First-principles data

At the HSE06 level, Ca on C's site in C (Fd-3m) (charge +2, 2 unpaired electrons) (remark: rough, as its spin state depends on the k-points) shows an on-site force constant of Ca along the softest direction of 20.2 eV/Å², an on-site IFC of Ca (intermediate axis) of 20.4 eV/Å² and a largest eigenvalue of the on-site force-constant matrix of Ca of 24.4 eV/Å².